rVV10 run on TaNbO in P4mm finished: incompressibility = 218 GPa
DFT (PBEsol) run on CuInSn in P4₂/mmc finished: atomic volume = 20.9 Å³/atom